Task: estimate the r2SCAN+rVV10 result for Na2TiCrTe4 (P2/m).
Answer: calculated E_gap 0.00 eV

Q: What does LDA give for CaMgNb2B8 (Immm) (remark: doubtful: it includes the strain energy of another functional's geometry)?
A: The formation energy from the elements is -0.55 eV per atom.

Q: What does PET-OMAD-S (machine-learned potential) give for Cd2Zn2Se3Te (Pm, no. 6)?
A: The cell volume per atom is 26.6 Å^3/atom.

Q: What does HSE06 give for WTi5C6 (P-6m2, no. 187)?
A: The calculated E_gap is 0.00 eV.

Task: estimate the PBEsol result for Ba2AuAlO4 (P4/mmm, no. 123).
Answer: elastic stiffness constant C33 189.3 GPa, elastic stiffness constant C44 27.88 GPa, median of the optical transition energies 7.068 eV, Poisson's ratio (Hill) 0.319, longitudinal wave speed cL in a polycrystal 4.680 km s⁻¹ and polycrystalline shear wave velocity 2.414 km s⁻¹

Task: estimate the r2SCAN result for Mg2CdZnTe4 (Amm2, no. 38).
Answer: minimum optical phonon frequency ω_min at the Γ point (imaginary modes negative) 31.89 1/cm, κl,avg (300 K) 6.286 W/(m K) and mean phonon thermal conductivity κph at 300 K, excluding phonon-isotope scattering 6.468 W/(m K)

Task: estimate the PET-OMat-S (machine-learned potential) result for KAg3HfSe4 (P-43m, no. 215).
Answer: cell volume per atom 31.0 Å^3/atom

Task: estimate the LDA result for V2Sn (I4/mmm, no. 139) (remark: without LO-TO splitting).
Answer: maximum zone-center phonon frequency (no LO-TO splitting) 293 1/cm